Formula; Symmetry; System; Functional; Remark; Result
ordered In0.25Ga0.25Al0.5P0.5Sb0.25As0.25; Cm; -; DFT-r2SCAN; -; "highest zone-centre vibration of the computed cell 394.8 cm⁻¹; energy of mixing from InGaAl2P2Sb2 and InGaAl2P2As2 in the Cm structure 20.18 meV/atom"
Ca2CdAsSb; Cmc21; -; DFT-r2SCAN; -; formation energy -1.04 eV/atom
MgNiIn; Pnma; (100)-oriented surface, 8.5 Å film; DFT-PBEsol; -; work function 4.21 eV
CaPd2Sn; -; (100) film, about 8 Å thick (on the ordered crystal's own axes), with Pb for the outermost Sn; DFT-PBEsol; -; "mean distance to the nearest neighbour 2.711 Å; height between the outermost atoms 6.322 Å; distance from a replaced site to the nearest atom of the rest of the film 2.661 Å"
Cs2SnCl4Br2; I4/mmm; (100) surface, 7.5 Å film; DFT-HSE06; -; "mean distance to the nearest neighbour 2.757 Å; distance between the film's outermost nuclei 7.109 Å; shortest distance between two atoms 2.427 Å"
TiMnIrSn; F-43m; neutral Ir-on-Sn antisite, 32-atom cell, from the pure elements; DFT-PBEsol; doubtful; formation energy 1.16 eV
Hf4Ru3Ir; I4/mmm; (100) surface, 9.1 Å film; DFT-PBEsol; -; work function 4.46 eV
Ge2Si; P31m; -; DFT-r2SCAN; -; "calculated widest gap near the Fermi level 0.402 eV; calculated gap between filled and empty levels 0.402 eV"
Nb2VIr5; Amm2; -; DFT-r2SCAN; -; "density of states within about 0.4 eV of the Fermi level 0.588 states/eV per atom; spin polarisation near the Fermi level 16.41 %; shear modulus (Hill average) 158.4 GPa; Young's modulus (Hill average) 403.6 GPa; largest spin moment on one atom 1.658 μB; energy of mixing from V3Ir5 and Nb3Ir5 in the Amm2 structure -48.63 meV/atom"
Co8N; Fm-3m; (111)-oriented surface, 12.3 Å film; DFT-HSE06; -; calculated band gap 0.00 eV
ordered W0.625Mo0.375; P4/mmm; (110)-oriented surface, 6.7 Å film; HSE12s; doubtful: it includes the strain energy of another functional's geometry; surface energy 3.77 J/m2
CoCrAs2; Pmn21; (100) surface, 5.2 Å film; DFT-HSE06; -; work function 4.58 eV
Hg2NbF6; P-31m; (10-10) surface, 13.0 Å film; DFT-PBEsol; -; surface energy 0.16 J/m2
ordered Hf0.5Ti1.5CrIr; I4mm; -; DFT-r2SCAN; -; "density 11.34 g/cm³; mean distance to the nearest neighbour 2.644 Å; lattice constant a 4.349 Å; lattice constant c 12.55 Å; mean distance from Hf to its 14 nearest neighbours 2.877 Å; mean distance from Ti to its 14 nearest neighbours 2.854 Å"
scandium niobate; C2/m; (110)-oriented surface, 11.1 Å film; DFT-r2SCAN; -; surface energy 0.78 J/m2
Nb2Rh9Zn; P4/mmm; neutral Nb on the Zn site, 48-atom cell; DFT-r2SCAN; -; density of states within about 0.4 eV of the Fermi level 0.742 states/eV per atom
CoAg; P-3m1; -; DFT-HSE06; -; calculated band gap 0.00 eV
Sc2Mn3Ge; P63/mmc; -; MACE-MPA-0 (machine-learned potential); -; "shear modulus (Hill average) 47.17 GPa; Young's modulus (Hill average) 125.6 GPa; elastic constant C11 177.2 GPa; elastic constant C12 106.7 GPa; elastic constant C13 75.36 GPa; elastic constant C33 249.1 GPa"
Zn2GeTe4; I-42m; (101)-oriented surface, 16.0 Å film; HSEsol; doubtful: it includes the strain energy of another functional's geometry; surface energy 0.28 J/m2
Au3Ag2In4; P3m1; (11-20)-oriented surface, 9.0 Å film; HSEsol; doubtful: it includes the strain energy of another functional's geometry; surface energy 0.81 J/m2
MnFe2F8; I-42m; -; HISS; not the ground state; calculated band gap 3.97 eV
WNi7; P-6m2; neutral Ni-site vacancy (site 1 of 3), 24-atom cell, W-rich; PET-OMAD-S (machine-learned potential); -; formation energy 1.33 eV
PdCo3SiGe3; Cm; Cu substituting for Pd, 1 in 4; DFT-PBEsol; -; substitution energy 0.78 eV
LaCu2GeSi; I4mm; In substituting for Si, 1 in 5; DFT-HSE06; -; substitution energy 0.76 eV